crystal	method	remark	result
dissociation of adsorbed SiClF3 into adsorbed SiClF2 and adsorbed F on the Ru/Si-terminated (110) surface of CsCl-type RuSi	rev-vdW-DF2	the saddle is mainly another motion than the bond's breaking	d(F–Si) at the transition state for the bond being cleaved 1.66 angstrom; absolute value of the transition-state imaginary frequency, frozen slab 98 cm^-1; net atomic Bader charges summed over the adsorbate in the transition state -0.43 e; ZPVE correction to the forward barrier height -0.04 eV
the reaction SiHF2* → SiHF* + F* on Si-terminated C54-TiSi2(111)	rev-vdW-DF2	-	d(F–Si) at the transition state for the bond being cleaved 2.21 angstrom; absolute value of the transition-state imaginary frequency, frozen slab 106 cm^-1; net atomic Bader charges summed over the adsorbate in the transition state -0.83 e; ZPVE correction to the forward barrier height -0.03 eV
SiF_ads + H_ads -> HF_ads + Si_ads on TaSi2(10-12) (Si-terminated)	rev-vdW-DF2	-	d(F–Si) at the transition state for the bond being cleaved 2.04 angstrom; transition-state F–H distance for the bond being formed 1.06 angstrom; absolute value of the transition-state imaginary frequency, frozen slab 244 cm^-1; net atomic Bader charges summed over the adsorbate in the transition state -0.24 e; ZPVE correction to the forward barrier height -0.04 eV
SiH2F(ads) → SiH2(ads) + F(ads) on hexagonal MoSi2(10-11) (Si termination)	rev-vdW-DF2	the surface itself rearranges; further bonds break past the saddle	d(F–Si) at the transition state for the bond being cleaved 1.76 angstrom; absolute value of the transition-state imaginary frequency, frozen slab 7 cm^-1; net atomic Bader charges summed over the adsorbate in the transition state -0.46 e; ZPVE correction to the forward barrier height -0.01 eV
decomposition of surface-bound SiF4 to surface-bound SiF3 and fluorine adatom on Mo(321)	rev-vdW-DF2	the saddle is mainly another motion than the bond's breaking	d(F–Si) at the transition state for the bond being cleaved 1.62 angstrom; absolute value of the transition-state imaginary frequency, frozen slab 84 cm^-1; net atomic Bader charges summed over the adsorbate in the transition state -0.31 e; ZPVE correction to the forward barrier height -0.03 eV
dissociation of adsorbed SiF2I into adsorbed SiFI and an adsorbed F atom on Si-terminated PtSi(011) (axes b < a < c)	rev-vdW-DF2	-	d(F–Si) at the transition state for the bond being cleaved 2.10 angstrom; absolute value of the transition-state imaginary frequency, frozen slab 60 cm^-1; net atomic Bader charges summed over the adsorbate in the transition state -0.29 e; ZPVE correction to the forward barrier height -0.03 eV
SiHF2* → SiHF* + F* on the Si-terminated NiSi2(111) surface	rev-vdW-DF2	-	d(F–Si) at the transition state for the bond being cleaved 1.80 angstrom; absolute value of the transition-state imaginary frequency, frozen slab 112 cm^-1; net atomic Bader charges summed over the adsorbate in the transition state -0.23 e; ZPVE correction to the forward barrier height -0.03 eV
SiCl2F* → SiCl2* + F* on Ni/Si-terminated NiSi(111)	rev-vdW-DF2	-	d(F–Si) at the transition state for the bond being cleaved 2.04 angstrom; absolute value of the transition-state imaginary frequency, frozen slab 112 cm^-1; net atomic Bader charges summed over the adsorbate in the transition state -0.54 e; ZPVE correction to the forward barrier height -0.04 eV
the reaction SiClF3* → SiClF2* + F* on Si-terminated Mo3Si(110)	rev-vdW-DF2	-	d(F–Si) at the transition state for the bond being cleaved 1.88 angstrom; absolute value of the transition-state imaginary frequency, frozen slab 66 cm^-1; net atomic Bader charges summed over the adsorbate in the transition state -0.83 e; ZPVE correction to the forward barrier height -0.05 eV
the reaction SiF* → F* + Si* on Si-terminated Mo5Si3(110)	rev-vdW-DF2	the saddle has no imaginary mode on a rigid slab	d(F–Si) at the transition state for the bond being cleaved 2.04 angstrom; net atomic Bader charges summed over the adsorbate in the transition state -0.60 e; ZPVE correction to the forward barrier height -0.04 eV
decomposition of surface-bound SiF4 to surface-bound SiF3 and fluorine adatom on W(110)	rev-vdW-DF2	DFT didn't follow the whole path	d(F–Si) at the transition state for the bond being cleaved 1.62 angstrom; absolute value of the transition-state imaginary frequency, frozen slab 81 cm^-1; net atomic Bader charges summed over the adsorbate in the transition state -0.35 e; ZPVE correction to the forward barrier height -0.03 eV
decomposition of the SiF adsorbate to F and Si adatoms on iridium (111)	rev-vdW-DF2	-	d(F–Si) at the transition state for the bond being cleaved 2.42 angstrom; absolute value of the transition-state imaginary frequency, frozen slab 173 cm^-1; net atomic Bader charges summed over the adsorbate in the transition state 0.45 e; ZPVE correction to the forward barrier height -0.04 eV